Calculated properties

Task: estimate the r2SCAN+SOC result for Be substituting for Pt in Pt in I4/mmm (1 in 36).
Answer: density of electronic states g(E) within roughly 0.4 eV on either side of the Fermi level 1.255 states/eV per atom